formula & space group & theory & calculated band gap with spin-orbit coupling [eV] \\
\hline
Sr$_{4}$Bi$_{2}$N (strontium bismuth nitride) & No. 65 & r2SCAN+rVV10 & 0.00 \\
Sr2AgAu3As4 & P-4m2 & HSE06 & 0.00 \\
PZT 80/20 & No. 1 & HSE06 & 3.69 \\
Ca-La-Pt compound Ca$_{2}$La$_{3}$Pt$_{2}$ & No. 12 & r²SCAN & 0.00 \\
La-Co-Ir compound La$_{6}$Co$_{2}$Ir & No. 162 & r2SCAN+rVV10 & 0.00 \\
BaAgCmSe$_{3}$ & No. 63 & r2SCAN+rVV10 & 1.58 \\
V-W-Cr compound V$_{5}$W$_{2}$Cr & No. 139 & r²SCAN & 0.00 \\
Sc-Hf-Rh-Ga compound ScHfRhGa & No. 99 & r²SCAN & 0.00 \\
ZnPtSbO6 & P-31c & r²SCAN & 0.00 \\
Ba$_{3}$La$_{3}$ScTe$_{8}$ (barium lanthanum scandium telluride) & No. 166 & HSE06 & 0.00 \\
Sr2Au15In2 & R-3m & r²SCAN & 0.00 \\
Hf-Mn-Co compound HfMn$_{6}$Co$_{6}$ & No. 71 & r²SCAN & 0.00 \\
Ca$_{3}$Ag$_{3}$Sb$_{2}$P & No. 189 & HSE06 & 0.00 \\
KHgBr (potassium mercury bromide) & No. 129 & HSE06 & 0.00 \\
Hf-Au-Zn compound HfAuZn$_{3}$ & No. 62 & r²SCAN & 0.00 \\
Ta$_{5}$Si$_{3}$N & No. 193 & r²SCAN & 0.00 \\